Calculated properties

Calculations on AlB2-type vanadium diboride [P6/mmm] with GGA-PBE yield a lattice constant a of 2.999 Å and a lattice parameter c of 3.037 Å. Measurements on it find a = 2.998, c = 3.055 Å (C32 (AlB2 type)).